| crystal | system | functional | remark | thermodynamic threshold energy at 0 K [eV] |
|---|---|---|---|---|
| fragmentation of an isolated AuCl(C2H4) molecule into AuCl⁻ and C2H4 upon electron attachment | - | B2GP-PLYP-D3(BJ)//ωB97X-D3(BJ) | not checked against measurements | 0.06 |
| the gas-phase dissociative electron attachment e⁻ + CoCl2(NH3) → CoCl2⁻ + NH3 | - | PBE0-D3(BJ)//ωB97X-D3(BJ) | not checked against measurements | -1.31 |
| fragmentation of an isolated Mo(OAc)3 molecule into Mo(OAc)2⁻ and OAc upon electron attachment | - | B2GP-PLYP-D3(BJ)//ωB97X-D3(BJ) | not checked against measurements; a ground state's spin is unsure | 3.89 |
| gas-phase dissociative ionization e⁻ + Ru(acac)(cod) → Ru(acac) + cod⁺ + 2 e⁻ | acac: acetylacetonato, cod: 1,5-cyclooctadiene | ωB97M-V//ωB97X-D3(BJ) | not checked against measurements; a ground state's spin is unsure | 12.22 |
| Ta⁺ + OH⁻ ion-pair channel in electron collisions with gas-phase Ta(OH) | - | B2GP-PLYP-D3(BJ)//ωB97X-D3(BJ) | not checked against measurements; spin-contaminated; an atom's spin-orbit lowering may be too small | 10.57 |
| dissociative attachment process e + LaH2(NH2) → H⁻ + LaH(NH2) in the gas phase | - | B2GP-PLYP-D3(BJ)//ωB97X-D3(BJ) | not checked against measurements | 2.31 |
| gas-phase ion-pair formation e⁻ + Mo(CO)2(PMe3) → Mo(CO)(PMe3)⁻ + CO⁺ + e⁻ | - | ωB97M-V//ωB97X-D3(BJ) | not checked against measurements; a ground state's spin is unsure; spin-contaminated | 16.05 |
| the gas-phase dissociative ionization e⁻ + SiH(OSiH3) → Si(OSiH3)⁺ + H + 2 e⁻ | - | B2GP-PLYP-D3(BJ)//ωB97X-D3(BJ) | not checked against measurements | 9.23 |
| gas-phase dissociative ionization e⁻ + NbO(OMe)2 → NbO(OMe)⁺ + OCH3 + 2 e⁻ | - | B2GP-PLYP-D3(BJ)//ωB97X-D3(BJ) | not checked against measurements | 11.81 |
| the gas-phase dissociative ionization e⁻ + FeI2(CO)2 → FeI(CO)2 + I⁺ + 2 e⁻ | - | PBE0-D3(BJ)//ωB97X-D3(BJ) | not checked against measurements; includes a large, rough spin-orbit shift; a ground state's spin is unsure | 12.43 |
| the gas-phase dissociative ionization e⁻ + GeMe3(NSi2H6) → GeMe3⁺ + NSi2H6 + 2 e⁻ | - | ωB97M-V//ωB97X-D3(BJ) | not checked against measurements | 10.41 |
| dissociative electron attachment to gas-phase SiFClBrI yielding SiFBrI⁻ + Cl | - | r2SCAN-D4//ωB97X-D3(BJ) | not checked against measurements | 1.64 |
| gas-phase electron-impact dissociative ionization SnFBr2 + e⁻ → Br⁺ + SnFBr + 2e⁻ | - | ωB97M-V//ωB97X-D3(BJ) | not checked against measurements | 12.92 |
| dissociative electron ionisation of an isolated RhF(OH) molecule into RhF⁺, neutral OH and 2 outgoing electrons | - | r2SCAN-D4//ωB97X-D3(BJ) | not checked against measurements | 12.57 |
| the gas-phase dissociative ionization e⁻ + TaCl4(O2CH) → TaCl4 + O2CH⁺ (rearranged) + 2 e⁻ | - | B2GP-PLYP-D3(BJ)//ωB97X-D3(BJ) | not checked against measurements | 11.87 |
| reaction COI2(g) + e⁻ → CI2⁺(g) + O⁻(g) + e⁻ | - | CCSD(T)//ωB97X-D3(BJ) | not checked against measurements | 13.98 |